crystal & symmetry & system & functional & remark & result \\
\hline
WZr$_2$Mo$_2$C$_5$ & R3m, #160 & - & PBEsol & - & volume 11.1 Å³/atom \\
YTiTa$_2$O$_8$ & P2, #3 & - & LDA & - & near-Fermi-level density of states (DOS, window half-width ≈ 0.4 eV) 0.363 states/eV per atom; spin polarization near the Fermi level 73.89 %; highest spin moment of any atom 0.671 μB \\
Mn$_2$Ni$_3$Ge & P6$_3$/mmc, #194 & - & LDA & - & near-Fermi-level density of states (DOS, window half-width ≈ 0.4 eV) 0.815 states/eV per atom; spin polarization near the Fermi level -31.31 %; highest spin moment of any atom 3.442 μB \\
Sb$_2$InSn & P4/mmm, #123 & -1% biaxial strain in the (001) plane & r2SCAN & doubtful: the k-mesh, or the interpolation on it, may be too coarse & near-Fermi-level density of states (DOS, window half-width ≈ 0.2 eV) 0.482 states/eV per atom; average v$_F$ 8.838 10⁵ m/s \\
AgPt & P4/mmm, #123 & - & WC & doubtful & average v$_F$ 5.277 10⁵ m/s \\
C26H16O2 & P21/c & +3% biaxial strain in the (010) plane, other dimensions held & rVV10 & - & orientationally averaged effective hole mass (harmonic average) 2.144 m_0; strain energy 1.167 meV per atom; average of the two in-plane principal stresses (tension taken as positive) 0.588 GPa \\
FrK$_2$Hg$_3$Sb$_2$ & R$\bar{3}$m, #166 & - & r2SCAN & - & mass density 6.809 g/cm3; average nearest-neighbour interatomic distance 3.289 angstrom; lattice parameter a 6.337 angstrom; unit-cell edge length c 24.12 angstrom; average distance from the Hg site to its 2 nearest neighbors 3.029 angstrom \\
YLuPt$_2$In$_4$ & Amm2, #38 & - & HSE06 & - & calculated energy band gap 0.00 eV \\
Ba$_2$TaNbO$_7$ & Amm2, #38 & on the lattice of Sr2TaNbO7 & r2SCAN & - & average nearest-neighbour interatomic distance 2.045 angstrom; mean radius of the first coordination shell around the barium site 2.748 angstrom \\
C16H6F4N2O2 & P21/c & at 4 GPa & optPBE-vdW & - & electron effective mass m* 3.91 m_0 \\
Cd$_6$Zn & R$\bar{3}$, #148 & - & LDA & doubtful: it relaxed to a cell whose proportions differ from the given one's by over 8% & volume 19.1 Å³/atom \\
PdCo$_2$B & Cmcm, #63 & - & r2SCAN & - & magnetization M 0.74 μB per atom \\
carbon diselenide (CSe$_2$) & P4$_2$/mnm, #136 & - & HSE06+D3 & doubtful: it relaxed to a cell whose proportions differ from the given one's by over 8% & calculated smallest direct gap 3.268 eV; elastic stiffness constant C$_{11}$ 2.81 GPa; elastic stiffness constant C$_{12}$ 2.68 GPa; elastic stiffness constant C$_{13}$ 2.52 GPa; elastic stiffness constant C$_{33}$ 3.83 GPa; elastic stiffness constant C$_{44}$ 0.86 GPa \\
HfSn$_3$S$_6$Te$_2$ & P3m1, #156 & - & HSE06+D3(BJ) & doubtful: it includes the strain energy of another functional's geometry & formation energy from the elements -0.70 eV per atom \\
mercury(II) telluride (HgTe) & P6$_3$/mmc, #194 & - & optPBE-vdW & - & near-Fermi-level density of states (DOS, window half-width ≈ 0.2 eV) 0.605 states/eV per atom; average v$_F$ 2.284 10⁵ m/s \\
In5N3As2 & I4/mmm & - & r2SCAN & - & formation energy from the elements 0.33 eV per atom \\
Pb$_2$GeMgTe$_4$ & Cmmm, #65 & - & r2SCAN & doubtful: the gap is so narrow that the bands may be crossed or inverted & calculated smallest direct gap 0.960 eV \\
Sn$_3$Pb$_3$C$_4$Ge$_2$ & Pmm2, #25 & - & HSE06 & - & near-Fermi-level density of states (DOS, window half-width ≈ 0.4 eV) 0.105 states/eV per atom \\
C$_4$Cl$_3$CoO$_4$Si & R3, #146 & - & HSE06+D3 & - & volume 20.0 Å³/atom \\
Hf$_6$GeSi & Pm$\bar{3}$, #200 & - & MS-PBEl & - & formation energy from the elements -0.25 eV per atom \\
Zr$_4$WC$_4$ & I4/m, #87 & - & MS1 & - & volume 13.6 Å³/atom \\
SrAgIn & P$\bar{6}$2m, #189 & - & vdW-DF2 & - & volume 30.7 Å³/atom \\
PdNi$_2$Ag$_2$In & P3m1, #156 & - & SevenNet-l3i5 (machine-learned potential) & - & formation energy from the elements 0.02 eV per atom \\
PdSiS2Se & C2/m & - & r2SCAN+rVV10 & - & electron effective mass m* 0.46 m_0 \\